AgMn₃O₈ (silver manganese oxide) (C2/m, No. 12) (evaluated at temperature T = 300 K) was studied in r2SCAN+U, where its intragranular κ_lat along the a axis (grain size 100 nm) equals 3.0 W/mK, its lattice thermal conductivity along the b axis within a single 100 nm grain equals 4.3 W/mK and its c-axis lattice thermal conductivity of a single 100 nm grain equals 2.5 W/mK. Within r2SCAN+rVV10, ordered CdSn₀.₅Si₀.₅As₂ (I4̄2m, No. 121) is found to have an average phonon frequency of 167 cm^-1, a Debye temp. (from avg. phonon frequency) of 320 K, a largest phonon DOS gap of 117 cm^-1, an energy of zero-point lattice vibrations of 31.0 meV per atom and a heat capacity per unit mass at constant volume and 298 K of 0.277 J g⁻¹ K⁻¹.